compound	space group	functional	mean electron effective mass [m_e]
Cr4AlLiTe8	F-43m, no. 216	r2SCAN+rVV10	0.50
CeCu2NpO2S2	P4mm	r2SCAN	1.20
AgF	Pm-3m	HSE06 with spin–orbit coupling	0.36
NpFr2O3	Cmc21, no. 36	r2SCAN+rVV10	7.10